PET-MAD-S 1.6 (machine-learned potential) predicts that InGaAl2Sb4 (space group I-4) has a G_Hill of 24.54 GPa, an aggregate Young's modulus Y (VRH) of 62.84 GPa, a C11 of 69.35 GPa, a C12 of 36.38 GPa, a C13 of 36.89 GPa and a C33 of 69.63 GPa.
PET-OMAD-S (machine-learned potential) predicts that ZrTaMoSi6 (space group P2) has a G_Hill of 113.0 GPa, an aggregate Young's modulus Y (VRH) of 275.7 GPa, a Poisson's ratio (Hill) of 0.220, a v_L (polycrystal) of 6.792 km s⁻¹, a transverse elastic wave velocity in the polycrystal of 4.070 km s⁻¹ and a Debye temperature Θ_D from the average sound velocity of 549.6 K.
MACE-MPA-0 (machine-learned potential) gives KGaGeS4 (space group I-4) a G_Hill of 13.54 GPa, an aggregate Young's modulus Y (VRH) of 33.90 GPa, a C11 of 46.88 GPa, a C12 of 11.13 GPa, a C13 of 14.72 GPa and a C33 of 32.18 GPa.
PET-MAD-S 1.6 (machine-learned potential) gives LaTlS2 (space group R-3m) a G_Hill of 18.61 GPa, an aggregate Young's modulus Y (VRH) of 48.44 GPa, a C11 of 74.51 GPa, a C12 of 30.55 GPa, a C13 of 28.54 GPa and a C33 of 50.17 GPa.
PET-MAD-S 1.6 (machine-learned potential) predicts that NbMo5PtAl (space group Pmm2) has a G_Hill of 121.8 GPa, an aggregate Young's modulus Y (VRH) of 304.9 GPa, a Poisson's ratio (Hill) of 0.252, a v_L (polycrystal) of 5.899 km s⁻¹, a transverse elastic wave velocity in the polycrystal of 3.396 km s⁻¹ and a Debye temperature Θ_D from the average sound velocity of 449.1 K.
PET-OMat-S (machine-learned potential) predicts that Cd2HgZn3Te6 (space group P3m1) has a G_Hill of 16.10 GPa, an aggregate Young's modulus Y (VRH) of 42.17 GPa, a C11 of 57.92 GPa, a C12 of 28.31 GPa, a C13 of 22.13 GPa and a C33 of 71.82 GPa.
PET-OMat-S (machine-learned potential) predicts that Ge7Sn9 (space group P3m1) has a G_Hill of 25.73 GPa, an aggregate Young's modulus Y (VRH) of 64.04 GPa, a C11 of 80.08 GPa, a C12 of 28.41 GPa, a C13 of 16.76 GPa and a C33 of 91.74 GPa.
PBEsol predicts that scheelite-type calcium molybdenum oxide has a G_Hill of 36.53 GPa, an aggregate Young's modulus Y (VRH) of 95.44 GPa, a C11 of 144.5 GPa, a C12 of 65.42 GPa, a C13 of 49.21 GPa and a C33 of 126.8 GPa. In the lab, it shows a shear modulus of 39.9 GPa (powellite, single crystal, 298 K, isotropic average), a Young's modulus of 103 GPa, a C11 of 144 GPa (single crystal, 293 K), a C12 of 66.4 GPa (single crystal), a C13 of 44.8 GPa (single crystal, 293 K) and a C33 of 125.86 GPa (single crystal).
MACE-MPA-0 (machine-learned potential) gives Ca2BiSbO6 (space group R-3) a G_Hill of 57.17 GPa, an aggregate Young's modulus Y (VRH) of 148.0 GPa, a C11 of 222.8 GPa, a C12 of 104.7 GPa, a C13 of 69.38 GPa and a C33 of 166.9 GPa.
PET-OMat-S (machine-learned potential) predicts that VCo2Zn (space group P4/mmm) (remark: doubtful: the cell is unstable against strain in DFT) has a G_Hill of 57.61 GPa, an aggregate Young's modulus Y (VRH) of 155.3 GPa, a C11 of 217.7 GPa, a C12 of 174.2 GPa, a C13 of 144.2 GPa and a C33 of 189.9 GPa.
PET-MAD-S 1.6 (machine-learned potential) gives LaScIr (space group P4/nmm) (remark: doubtful: it relaxed to a cell whose proportions differ from the given one's by over 8%) a G_Hill of 8.52 GPa, an aggregate Young's modulus Y (VRH) of 24.61 GPa, a C11 of 89.97 GPa, a C12 of 62.47 GPa, a C13 of 60.41 GPa and a C33 of 125.0 GPa.
PET-MAD-S 1.6 (machine-learned potential) gives Ba2SbH (space group P4/nmm) a G_Hill of 21.46 GPa, an aggregate Young's modulus Y (VRH) of 52.22 GPa, a C11 of 61.52 GPa, a C12 of 13.14 GPa, a C13 of 12.19 GPa and a C33 of 80.00 GPa.
Stillinger-Weber (force field) gives ZnCd2HgS3Se (space group Pm) a G_Hill of 34.06 GPa, an aggregate Young's modulus Y (VRH) of 87.18 GPa, a frequency of the highest optical mode at Γ in the computed cell of 418.1 cm⁻¹, a ΔH_mix relative to Cd3HgS3Se (Pm) and Zn3HgS3Se (Pm) of 10.54 meV/atom, a Poisson's ratio (Hill) of 0.280 and a v_L (polycrystal) of 4.427 km s⁻¹.
r2SCAN predicts that rock-salt yttrium monoantimonide (remark: doubtful) has a G_Hill of 40.29 GPa, an aggregate Young's modulus Y (VRH) of 99.84 GPa, a C11 of 151.8 GPa, a Poisson's ratio (Hill) of 0.239, a v_L (polycrystal) of 4.483 km s⁻¹ and a transverse elastic wave velocity in the polycrystal of 2.625 km s⁻¹.
MACE-MPA-0 (machine-learned potential) predicts that MgZr3As (space group Pm-3m) has a G_Hill of 29.84 GPa, an aggregate Young's modulus Y (VRH) of 79.65 GPa, a C11 of 198.8 GPa, a C12 of 20.93 GPa, a C44 of 11.29 GPa and a Poisson's ratio (Hill) of 0.335.
PET-OMAD-S+D3(BJ) (machine-learned potential) gives WSeCl4 (space group P-1) a G_Hill of 9.93 GPa, an aggregate Young's modulus Y (VRH) of 24.97 GPa and a Poisson's ratio (Hill) of 0.257.
PET-MAD-S 1.6 (machine-learned potential) gives KGaSe2 (space group I-42d) a G_Hill of 9.97 GPa, an aggregate Young's modulus Y (VRH) of 26.69 GPa, a C11 of 66.08 GPa, a C12 of 22.76 GPa, a C13 of 18.98 GPa and a C33 of 25.65 GPa.
MACE-MPA-0 (machine-learned potential) predicts that Y3InO (space group Pm-3m) has a G_Hill of 46.38 GPa, an aggregate Young's modulus Y (VRH) of 114.2 GPa, a C11 of 127.0 GPa, a C12 of 42.62 GPa, a C44 of 49.43 GPa and a Poisson's ratio (Hill) of 0.231.
PET-OMAD-S (machine-learned potential) gives CsBe4As3 (space group P4/mmm) a G_Hill of 34.59 GPa, an aggregate Young's modulus Y (VRH) of 84.16 GPa, a C11 of 119.8 GPa, a C12 of 11.57 GPa, a C13 of 28.06 GPa and a C33 of 75.22 GPa.
PET-OMat-S+D3(BJ) (machine-learned potential) predicts that Sr5MgN2Sb2 (space group I4/mmm) has a G_Hill of 43.40 GPa, an aggregate Young's modulus Y (VRH) of 102.0 GPa, a frequency of the highest optical mode at Γ in the computed cell of 432.8 cm⁻¹, a Poisson's ratio (Hill) of 0.175, a v_L (polycrystal) of 4.780 km s⁻¹ and a transverse elastic wave velocity in the polycrystal of 3.001 km s⁻¹.
r2SCAN gives wolframite-type indium orthoniobate a G_Hill of 68.47 GPa, an aggregate Young's modulus Y (VRH) of 182.6 GPa, a Poisson's ratio (Hill) of 0.333, a v_L (polycrystal) of 6.641 km s⁻¹, a transverse elastic wave velocity in the polycrystal of 3.323 km s⁻¹ and a Debye temperature Θ_D from the average sound velocity of 483.0 K.
PET-OMAD-S (machine-learned potential) gives Cu2GaAlO4 (space group P-3m1) a G_Hill of 64.30 GPa, an aggregate Young's modulus Y (VRH) of 171.4 GPa, a C11 of 257.2 GPa, a C12 of 86.92 GPa, a C13 of 100.0 GPa and a C33 of 526.4 GPa.
PBEsol gives Na4Cd2S2TeSe (space group Cm) a G_Hill of 14.43 GPa, an aggregate Young's modulus Y (VRH) of 37.21 GPa, a frequency of the highest optical mode at Γ in the computed cell of 279.2 cm⁻¹, a ΔH_mix relative to Na2CdSTe (P3m1) and Na2CdSSe (P3m1) of 2.735 meV/atom, a Poisson's ratio (Hill) of 0.289 and a v_L (polycrystal) of 3.498 km s⁻¹.
MACE-MPA-0 (machine-learned potential) predicts that Mo4CoSi (space group I422) has a G_Hill of 89.84 GPa, an aggregate Young's modulus Y (VRH) of 243.0 GPa, a C11 of 379.0 GPa, a C12 of 205.1 GPa, a C13 of 218.3 GPa and a C33 of 440.4 GPa.